Simulation summary

When cubic perovskite RbMgF3 [Pm-3m] is calculated with an estimate of Eu²⁺'s light (r2SCAN+U ΔSCF and a learned potential's force constants), the estimated FWHM of the Eu²⁺ emission band at 300 K is 124 meV.
When SrSiF6 [R-3] is calculated with an estimate of Eu²⁺'s light (r2SCAN+U ΔSCF and a learned potential's force constants), the estimated FWHM of the Eu²⁺ emission band at 300 K is 140 meV.